Computed values

We ran TM on ordered BaIn2.5Al0.5Ga [P-4m2, No. 115] (remark: doubtful: it includes the strain energy of another functional's geometry) and found that its energy of mixing from Ba2In5Al3 and Ba2In5Ga3 in the P-4m2 structure is -3.753 meV/atom.